Computed values

At the r2SCAN+rVV10 level, a surface O atom (bonded to 2 Zr, and to Si of the adsorbate; level with the adsorbate-free surface's top heavy atom) beside intact adsorbed SiH4 on bare (-111) surface of monoclinic ZrO2 (surface coverage 0.75 nm⁻²) (remark: at best metastable, as a reacted form is lower) shows a minimum O–Zr bond length of 2.08 Å, a largest bonded O–Zr distance of 2.21 Å and a bond length between surface O and adsorbate Si of 1.73 Å.